formula & symmetry & system & method & remark & result \\
\hline
α-GaN & - & V$_{Ga}$–F$_{N}$ center, charge +2, spin 3/2, about Cs symmetry, nucleus: F with 3 Ga at 2.09 to 2.14 Å, part of the defect, 3.56 Å from the atom with the most spin & HSE06 & a state with opposed spins is lower; the ground state is unsure; in a test radical the isotropic part was over 25% off the all-electron value & isotropic ¹⁹F hyperfine coupling constant 0.26 MHz; axial component b of the fluorine-19 hyperfine interaction (A∥ = a$_{iso}$ + 2b) 2.20 MHz \\
diamond cubic Si & Fd$\bar{3}$m, #227 & F$_{i}$–C$_{Si}$ center, charge 0, spin 1/2, about Cs symmetry, nucleus: F with 2 Si at 1.75 to 1.83 Å, part of the defect, 1.83 Å from the atom with the most spin & PBEsol on HSE06 geometries & this charge is never the stable one; probably depends on the cell's size; rough, as it's sensitive to the k-mesh; in a test radical the isotropic part was over 25% off the all-electron value & isotropic ¹⁹F hyperfine coupling constant 122 MHz; axial component b of the fluorine-19 hyperfine interaction (A∥ = a$_{iso}$ + 2b) 5.30 MHz \\
4H-SiC & P6$_{3}$mc, #186 & O$_{i}$–F$_{i}$ center, 4H polytype, charge 0, spin 1/2, about Cs symmetry, nucleus: F with 2 Si at 1.80 to 2.06 Å, part of the defect, 2.09 Å from the atom with the most spin & r2SCAN on HSE06 geometries & this charge is never the stable one; in a test radical the isotropic part was over 25% off the all-electron value & isotropic ¹⁹F hyperfine coupling constant 194 MHz; axial component b of the fluorine-19 hyperfine interaction (A∥ = a$_{iso}$ + 2b) 67.1 MHz \\
ZnGaInO$_{4}$ & P2/m, #10 & F$_{i}$ center, Ga and Zn ordered in rows, charge 0, spin 1/2, about Cs symmetry, nucleus: F with 2 Zn at 1.93 Å and 1 Ga at 2.03 Å, part of the defect, 2.31 Å from the atom with the most spin & PBEsol on HSE06 geometries & in a test radical the isotropic part was over 25% off the all-electron value & isotropic ¹⁹F hyperfine coupling constant 73.5 MHz; axial component b of the fluorine-19 hyperfine interaction (A∥ = a$_{iso}$ + 2b) 70.5 MHz \\
α-Al$_{2}$O$_{3}$ & R$\bar{3}$c, #167 & H$_{i}$–F$_{O}$ center, charge -1, spin 1/2, about C1 symmetry, nucleus: F with 2 Al at 1.82 to 1.95 Å and 1 H at 2.00 Å, part of the defect, 2.87 Å from the atom with the most spin & HSE06 & this charge is never the stable one; in a test radical the isotropic part was over 25% off the all-electron value & isotropic ¹⁹F hyperfine coupling constant 328 MHz; axial component b of the fluorine-19 hyperfine interaction (A∥ = a$_{iso}$ + 2b) 88.0 MHz \\
α-quartz SiO2 & P3221 & F on O's site next to interstitial H, charge +1, spin 1/2, about C1 symmetry, nucleus: F with 2 Si at 1.73 to 1.79 Å, part of the defect, 3.77 Å from the atom with the most spin & DD-PBE0 on HSE06 geometries & this charge is never the stable one & isotropic ¹⁹F hyperfine coupling constant 0.91 MHz; axial component b of the fluorine-19 hyperfine interaction (A∥ = a$_{iso}$ + 2b) 1.36 MHz; site spin magnetisation (Voronoi-cell integration) 0.000 electrons \\